DFT results

At the r2SCAN level, orthorhombic LaSmAl2O6 [Pmn2_1] shows a density ρ of 6.83 g/cm³.